{"compound": "one Ga atom on free-standing monolayer 1H-MoS2 with O substituting both S atoms of one column", "system": "TS for passing through the sheet", "method": "r2SCAN+rVV10", "sheet distortion energy (E_dist) [eV]": 6.97}
{"compound": "Sr single atom + V_Se(top) in free-standing 1H-MoSe2 monolayer", "system": "TS for passing through the sheet", "method": "r2SCAN+rVV10", "sheet distortion energy (E_dist) [eV]": 5.95}